| Compound | Case | Functional | Remark | Result |
|---|---|---|---|---|
| uncharged 180° DW, SnS-type monolayer PbGeTe2, top Ge+Te, bottom Pb+Te | started on a row with a lower metal, two walls per 10 cells | r2SCAN+rVV10 | not checked against measurements; the wall may be at a saddle, and functionals differ widely | domain wall formation energy (< 0 when stripe domains are lower in energy) 52.09 meV/Å; width of the domain wall from the steepest gradient between rows 4.4 Å; peak polar displacement between the walls normalised to that of the uniformly polarised layer 0.99 |
| uncharged 180° domain wall in a CuInP2S6-type monolayer of CuGaP2Se6 | started between two rows of mobile ions, two walls per 2 cells | LDA | not checked against measurements; the wall may be at a saddle, and functionals differ widely | domain wall formation energy (< 0 when stripe domains are lower in energy) -6.13 meV/Å; peak polar displacement between the walls normalised to that of the uniformly polarised layer 1.03 |
| SnS-type GeSe monolayer, uncharged 180° domain wall | at +4% strain along the armchair axis with the other axis held, started between two rows, two walls per 6 cells | r2SCAN+rVV10 | not checked against measurements; the wall may be at a saddle, and functionals differ widely | domain wall formation energy (< 0 when stripe domains are lower in energy) 164.33 meV/Å; peak polar displacement between the walls normalised to that of the uniformly polarised layer 1.02 |